r2SCAN+rVV10 run on wolframite-type NiMoO4 (space group P2/c) (remark: not the ground state) finished: average volume per atom = 10 Å3/atom
PBEsol run on Ga6P2As3Sb (space group P3m1) finished: lowest ω_opt(Γ) (< 0 if imaginary) = 34.46 cm⁻¹, Tr(κL)/3 at 300 K = 17.76 W m⁻¹ K⁻¹, κL (⊥ c, 300 K) = 21.13 W m⁻¹ K⁻¹, lattice thermal conductivity (κxx + κyy + κzz)/3 at 300 K with one isotope per element = 18.11 W m⁻¹ K⁻¹
rSCAN run on Sr2Y (space group I4/mmm), cell parameters taken from Sr2Ca finished: average Fermi velocity = 1.720 10⁵ m/s
PET-OMat-S (machine-learned potential) run on NbIr (space group P2/m) (remark: without LO-TO splitting) finished: maximum zone-center phonon frequency (no LO-TO splitting) = 191 cm⁻¹
SOGGA11-X run on CdI2-type HfS2, -3% axial strain in the [11-20] direction finished: computed direct gap Eg,dir = 4.390 eV
HSE06 run on Ta6Cr2FeCo3 (space group Immm) finished: computed energy gap = 0.0 eV
GFN1-xTB (tight binding) run on GeSi9C2 (space group Pmm2) (remark: without LO-TO splitting) finished: maximum zone-center phonon frequency (no LO-TO splitting) = 513 cm⁻¹
sX-LDA run on PbSe2 (space group I4/mcm), -0.75% axial strain in the [100] direction finished: E(ε) − E(0) = 0.162 meV/atom, σ (uniaxial, tension positive) = -0.252 GPa
optB88-vdW run on Na2PdPtP2S8 (space group Fmmm) finished: computed energy gap = 0.8 eV
LDA run on V2Fe (space group P-3m1), P = 2.5 GPa finished: N(E) within ~0.2 eV of EF = 0.653 states/eV per atom
r2SCAN+D3(BJ) run on Hf2PtSe3Te3 (space group Cm), -3% axial strain along [010] at fixed cross-section finished: lowest ω_opt(Γ) (< 0 if imaginary) = 43.64 cm⁻¹
HISS run on GeTiO3 (space group R-3) finished: average volume per atom = 15 Å3/atom